Simulation summary

| Formula | Symmetry | System | Method | Remark | Result |
|---|---|---|---|---|---|
| SnGeSi | P$\bar{3}$m1, trigonal | - | DFT-PBEsol | - | density of states N(E) averaged over approximately E$_F$ ± 0.2 eV 0.228 states/eV per atom |
| In$_4$Se$_3$S$_2$ | C2/m, monoclinic | - | DFT-HSE06 | - | density of states N(E) averaged over approximately E$_F$ ± 0.2 eV 0.214 states/eV per atom |
| YZnGa | P$\bar{6}$m2, hexagonal | - | BEEF-vdW | - | density of states N(E) averaged over approximately E$_F$ ± 0.2 eV 0.598 states/eV per atom; average electron speed at the Fermi level 5.184 10⁵ m/s; energy difference ΔE with respect to the P63/mmc phase 11.56 meV/atom |
| UNiSn$_5$ | P4/mmm, tetragonal | - | DFT-PBEsol | - | density of states N(E) averaged over approximately E$_F$ ± 0.2 eV 1.376 states/eV per atom; spin polarization ratio near the Fermi energy 54.34 %; largest atomic spin magnetic moment 2.035 μ_B |
| InAs | P$\bar{6}$m2, hexagonal | - | WC | - | density of states N(E) averaged over approximately E$_F$ ± 0.2 eV 0.530 states/eV per atom |
| Ta$_7$Ni | Im$\bar{3}$m, cubic | +2.25% equibiaxial strain in (110), other strain components zero | r2SCAN+rVV10+SOC | - | density of states N(E) averaged over approximately E$_F$ ± 0.2 eV 1.096 states/eV per atom |
| Cu$_7$PtAu | Imm2, orthorhombic | (100) in-plane biaxial strain of +1.6% | DFT-PBEsol | - | density of states N(E) averaged over approximately E$_F$ ± 0.2 eV 0.338 states/eV per atom; E(ε) − E(0) 4.702 meV/atom; direction-averaged in-plane stress σ$_{ip}$ (positive for tension) 3.999 GPa |
| Bi$_3$Se$_4$ | R$\bar{3}$m, rhombohedral | under 1.5 GPa | MS-B86bl | - | density of states N(E) averaged over approximately E$_F$ ± 0.2 eV 0.389 states/eV per atom |
| Mg$_2$Co$_2$Ga$_3$ | C2/m, monoclinic | - | DFT-PBEsol | - | density of states N(E) averaged over approximately E$_F$ ± 0.2 eV 0.582 states/eV per atom |
| ZrWTi2Si4 | Pmmm | - | WC+SOC | - | density of states N(E) averaged over approximately E$_F$ ± 0.2 eV 0.642 states/eV per atom |
| TiNb$_3$CN$_3$ | P3m1, trigonal | -3.6% axial strain along [11$\bar{2}$0] at fixed cross-section | DFT-r2SCAN | - | density of states N(E) averaged over approximately E$_F$ ± 0.2 eV 0.389 states/eV per atom; E(ε) − E(0) 21.09 meV/atom; applied uniaxial stress (σ > 0 for tension) -17.73 GPa |
| Ta2Ir5Co | Amm2 | +1% biaxial strain in the (001) plane | DFT-HSE06 | - | density of states N(E) averaged over approximately E$_F$ ± 0.2 eV 0.267 states/eV per atom |
| LaYMn$_2$Al$_6$ | Fm$\bar{3}$m, cubic | - | DFT (LDA) | - | density of states N(E) averaged over approximately E$_F$ ± 0.2 eV 0.379 states/eV per atom |
| MoPd$_3$ | R$\bar{3}$m, rhombohedral | - | DFT (LDA) | - | density of states N(E) averaged over approximately E$_F$ ± 0.2 eV 1.081 states/eV per atom; average electron speed at the Fermi level 3.658 10⁵ m/s |
| FePt$_6$Pd | Pmm2, orthorhombic | fixed FeCo$_6$Pd cell | HISS | - | density of states N(E) averaged over approximately E$_F$ ± 0.2 eV 0.445 states/eV per atom; spin polarization ratio near the Fermi energy -38.11 %; largest atomic spin magnetic moment 3.385 μ_B |
| V3PdCu | I4mm | -1.5% biaxial strain in the (001) plane | MS1 | - | density of states N(E) averaged over approximately E$_F$ ± 0.2 eV 0.845 states/eV per atom |
| ordered Hf$_{2.5}$Zr$_{0.5}$C | C2, monoclinic | - | DFT-PBEsol | - | density of states N(E) averaged over approximately E$_F$ ± 0.2 eV 0.738 states/eV per atom |
| Sn | R$\bar{3}$m, rhombohedral | - | DFT-PBEsol | - | density of states N(E) averaged over approximately E$_F$ ± 0.2 eV 0.544 states/eV per atom; average electron speed at the Fermi level 12.76 10⁵ m/s |
| Ba$_2$Pt$_4$Sn$_3$Bi | P$\bar{4}$m2, tetragonal | - | DFT-PBEsol | - | density of states N(E) averaged over approximately E$_F$ ± 0.2 eV 0.517 states/eV per atom |
| HfTa2C | Cmmm | - | DFT-PBEsol | - | density of states N(E) averaged over approximately E$_F$ ± 0.2 eV 0.468 states/eV per atom; average electron speed at the Fermi level 3.980 10⁵ m/s |
| 2H-NbSe2 | P63/mmc | - | LDA (VWN) | doubtful: a label or description may not fit the structure that was computed | density of states N(E) averaged over approximately E$_F$ ± 0.2 eV 0.964 states/eV per atom |
| Cd$_3$In | Pm$\bar{3}$m, cubic | - | WC | - | density of states N(E) averaged over approximately E$_F$ ± 0.2 eV 0.353 states/eV per atom; average electron speed at the Fermi level 14.06 10⁵ m/s |
| TaZrAl4 | F-43m | - | DFT-PBEsol | - | density of states N(E) averaged over approximately E$_F$ ± 0.2 eV 0.437 states/eV per atom |
| ScBN$_2$ | C2/m, monoclinic | +1% strain applied along the [100] axis | DFT-PBEsol | - | density of states N(E) averaged over approximately E$_F$ ± 0.2 eV 0.138 states/eV per atom; E(ε) − E(0) 1.032 meV/atom; applied uniaxial stress (σ > 0 for tension) 3.549 GPa |
| Mn$_2$CoGe | P4/mmm, tetragonal | (001) in-plane biaxial strain of +1.5% | rVV10 | - | density of states N(E) averaged over approximately E$_F$ ± 0.2 eV 0.805 states/eV per atom; average electron speed at the Fermi level 2.111 10⁵ m/s; spin polarization ratio near the Fermi energy -30.36 %; largest atomic spin magnetic moment 2.264 μ_B; magnetocrystalline anisotropy K per atom (K > 0 for an easy axis) 0.067 meV/atom; magnetocrystalline anisotropy energy density (positive for an easy axis) 0.864 MJ/m³ |
| ErNiSb | F$\bar{4}$3m, cubic | fixed ErNiBi cell | DFT-r2SCAN | - | density of states N(E) averaged over approximately E$_F$ ± 0.2 eV 2.159 states/eV per atom; average electron speed at the Fermi level 0.193 10⁵ m/s; spin polarization ratio near the Fermi energy -98.65 %; Hill-averaged shear modulus G$_H$ 51.65 GPa; isotropic Young's modulus in the Voigt–Reuss–Hill (VRH) scheme 125.3 GPa; elastic tensor component C$_{11}$ 159.5 GPa |
| TiAl$_2$ | Cmcm, orthorhombic | fixed TiSi$_2$ cell | DFT-r2SCAN | - | density of states N(E) averaged over approximately E$_F$ ± 0.2 eV 0.484 states/eV per atom |
| VNi$_2$Ga | P2$_1$/m, monoclinic | - | DFT-PBEsol | - | density of states N(E) averaged over approximately E$_F$ ± 0.2 eV 0.787 states/eV per atom |
| VSiSe | P4/nmm | on the lattice of NbSiSe | rev-vdW-DF2 | - | density of states N(E) averaged over approximately E$_F$ ± 0.2 eV 0.577 states/eV per atom |
| MnRu2PtNi4 | P4/mmm | on the lattice of MnCo2PtNi4 | vdW-DF2 | - | density of states N(E) averaged over approximately E$_F$ ± 0.2 eV 1.341 states/eV per atom; spin polarization ratio near the Fermi energy 13.11 %; largest atomic spin magnetic moment 2.245 μ_B |
| B5PBi2Sb2 | Imm2 | - | DFT-r2SCAN | - | density of states N(E) averaged over approximately E$_F$ ± 0.2 eV 0.024 states/eV per atom |
| Ba$_2$PtPdPb$_4$ | Amm2, orthorhombic | fixed Ba$_2$PtPdSn$_4$ cell | DFT-PBEsol | - | density of states N(E) averaged over approximately E$_F$ ± 0.2 eV 0.408 states/eV per atom |